Sc2SbSe [Pmmn] by v2-sregTM -> density of states within about 0.2 eV of the Fermi level 0.478 states/eV per atom